non-crystalline HfO2 carrying 6.7 OH per nm² of surface, F atom (bonded to Si; accepting an H bond from O) of intact adsorbed SiF2, θ = 0.84 nm⁻² / r2SCAN+rVV10 (remark: one small patch, and a learned potential made the glass) / length of the F–Si bond 1.66 Å / H-bond distance as acceptor, measured to the H on the donor O 1.88 Å / vertical distance above the highest heavy atom of the adsorbate-free surface 1.3 Å